crystal  symmetry  case  measured  theory  remark  result
ScBN2  P3m1  -  -  DFT (PBE)  without LO-TO splitting  maximum zone-center phonon frequency (no LO-TO splitting) 1062 cm^-1
ordered Sn0.25Si0.75O2  C2  -  -  SevenNet-0 (machine-learned potential)  -  B0 12 GPa
L21 Co2MnGa  -  uniaxial [110] strain of +1.5%  unstrained Co2MnGa (L21, Fm-3m): ordered moment 3 μB (for Mn)  DFT (PBE)  -  density of states within about 0.2 eV of the Fermi energy 0.598 states/eV per atom; Fermi velocity averaged over the Fermi surface 1.927 10⁵ m/s; spin polarisation near the Fermi level 66.13 %; maximum site-projected spin moment 2.753 μ_B; E_strained − E_unstrained 1.792 meV/atom; uniaxial stress (+ tensile, − compressive) 3.413 GPa
B2 cobalt aluminide  Pm-3m  -  -  DFT-LDA  doubtful: it includes the strain energy of another functional's geometry  ΔE (vs. Pmm2 phase) -359.1 meV/atom
ZnO (zinc(II) oxide)  P4_2/mnm  biaxially strained by +1% in the (001) plane  unstrained ZnO (P63mc): refractive index 2.02; unstrained ZnO (wurtzite, P63mc): electronic permittivity 3.75  DFT (PBE)  doubtful  orientationally averaged electronic relative permittivity εr,∞ 5.263; polarization-averaged long-wavelength refractive index 2.294
Ti5SnC6  C2/m  -  -  GFN1-xTB (tight binding)  -  volume 9.5 Å³ per atom
Hf3Ge3N8  Imm2  -  -  PET-OMat-S+D3(BJ) (machine-learned potential)  -  volume 11.9 Å³ per atom
Cu2O  Pn-3m  +1.2% biaxial strain in the (001) plane  unstrained Cu2O (Pn-3m): highest zone-centre phonon 79 meV (Γ4- (Γ15-) mode)  rigid-ion Morse (force field)  without LO-TO splitting  maximum zone-center phonon frequency (no LO-TO splitting) 717 cm^-1
Pb2HfSnO6  P4/mmm  -  -  DFT (PBE)  -  hole effective mass mh* harmonically averaged over directions 0.497 m₀
FeCoPtNi  Pmmm  +2.4% biaxial strain in the (010) plane  -  PW91  -  density of states within about 0.2 eV of the Fermi energy 0.758 states/eV per atom; Fermi velocity averaged over the Fermi surface 3.518 10⁵ m/s; spin polarisation near the Fermi level -54.00 %; maximum site-projected spin moment 2.958 μ_B; E_strained − E_unstrained 9.277 meV/atom; average in-plane normal stress (+ tensile, − compressive) 4.726 GPa
AgInSSe  R3m  -  -  PBE+D3(BJ)  -  theoretical band gap 0.00 eV
ordered In0.5Sc0.5N  P3m1  -  -  DFT (PBE)  -  Voigt–Reuss–Hill shear modulus 48.19 GPa; Hill-averaged Young's modulus 128.6 GPa; second-order elastic constant C11 211.2 GPa; second-order elastic constant C12 109.5 GPa; second-order elastic constant C13 93.53 GPa
Au2ScGaSe4  P-3m1  -  -  DFT (PBE)  -  B0 51 GPa
Co2NiSi6  Immm  -  -  SevenNet-l3i5 (machine-learned potential)  -  formation energy -0.47 eV per atom
ordered W0.75Mo0.25SSe  Pm  under uniaxial strain of +1.5% in the [010] direction, other dimensions fixed  -  PBE+D3(BJ)  -  average nearest-neighbour interatomic distance 2.447 Å; shortest bond length from Se to its first coordination sphere 2.522 Å; longest Se bond length in the first coordination shell 2.545 Å
ordered PbSe0.25S0.25Te0.5  P4/mmm  -  -  DFT (r2SCAN)  -  hole effective mass mh* harmonically averaged over directions 0.106 m₀
Ti2AlN  P63/mmc  +1% biaxial strain in the (10-10) plane, other dimensions held  -  DFT (PBE)  -  density of states within about 0.2 eV of the Fermi energy 0.478 states/eV per atom
ordered Ga0.5Al0.5Sb  P3m1  biaxially strained by +1% in the (11-20) plane  -  DFT (PBEsol)  -  cell parameter a 4.355 Å; unit-cell parameter c 7.203 Å; density 4.814 g/cm³; average nearest-neighbour interatomic distance 2.663 Å; shortest bond length from Ga to its first coordination sphere 2.660 Å; longest Ga bond length in the first coordination shell 2.675 Å
ZrHfO4  P2/c  -  -  MACE-MPA-0 (machine-learned potential)  -  volume 14.6 Å³ per atom
Mg2HfSnO6  R3  -  -  DFT (r2SCAN)  doubtful  hole effective mass mh* harmonically averaged over directions 2.441 m₀
FePS3 (iron phosphorus trisulfide)  C2/m  biaxially strained by -2.4% in the (001) plane  -  DFT (r2SCAN)  not the ground state  magnetization M 0.00 Bohr magnetons per atom
ordered In0.75Al0.25Sb  P3m1  -  -  MACE-MPA-0+D3(BJ) (machine-learned potential)  -  formation energy -0.04 eV per atom
ReSSe  P-6m2  -  -  DFT-LDA  doubtful: it includes the strain energy of another functional's geometry  formation energy -0.29 eV per atom
ordered Hf0.75Ti0.25N  Cmmm  biaxially strained by +2% in the (100) plane  -  DFT-LDA  -  density of states within about 0.2 eV of the Fermi energy 0.369 states/eV per atom